Computed values

Mo2Sn3S10 (space group C2/m), +1.2% uniaxial strain along [010]; rev-vdW-DF2; longest Sn bond length in the first coordination shell 2.612 Å; mean transverse strain ε_trans -0.531 %
SnTi2ZrTe8 (space group C2/m), -1.5% uniaxial strain parallel to [010]; PBE+D3(BJ); longest Sn bond length in the first coordination shell 2.962 Å; mean transverse strain ε_trans 0.508 %
SnNi (space group Pnma); DFT-PBEsol; longest Sn bond length in the first coordination shell 2.683 Å
TiZrSn2O6 (space group Amm2), under biaxial strain of -1.5% in the (001) plane; DFT-r2SCAN; longest Sn bond length in the first coordination shell 2.528 Å; ε⊥ (normal to the (001) plane) 1.650 %
SnGeSiS6 (space group Cc), under biaxial strain of -1% in the (001) plane; DFT-r2SCAN; longest Sn bond length in the first coordination shell 2.445 Å; ε⊥ (normal to the (001) plane) 0.838 %
Sn4SSe2Te (space group Pmm2), under biaxial strain of -2% in the (001) plane; DFT-PBEsol; longest Sn bond length in the first coordination shell 3.204 Å; ε⊥ (normal to the (001) plane) 1.515 %
SnRe2WTe8 (space group Pm), P = 8 GPa; PBE+D3(BJ); longest Sn bond length in the first coordination shell 3.304 Å; relative change in volume ΔV/V0 -11.54 %
Sn4Cu (space group Ccce), under biaxial strain of -3% in the (010) plane; DFT-PBE; longest Sn bond length in the first coordination shell 3.421 Å; ε⊥ (normal to the (010) plane) 2.821 %
Na4SnO3 (space group Cc), -1.6% biaxial strain in the (100) plane; DFT-r2SCAN; longest Sn bond length in the first coordination shell 2.035 Å; ε⊥ (normal to the (100) plane) 1.007 %
SnGeO4 (space group Cmmm); DFT-PBEsol; longest Sn bond length in the first coordination shell 2.080 Å
Cd2SnMgO4 (space group Pmm2); DFT-PBE; longest Sn bond length in the first coordination shell 2.255 Å
ε-SnAg3, under biaxial strain of -1.2% in the (001) plane; DFT-PBEsol; longest Sn bond length in the first coordination shell 3.013 Å; ε⊥ (normal to the (001) plane) 1.540 %